DFT results

When c-C(C)CHCHCHCH/Mo(110) is calculated with rev-vdW-DF2, the shortest bond from adsorbate C to surface Mo is 2.14 Å and the longest C-C bond length within the adsorbate is 1.53 Å.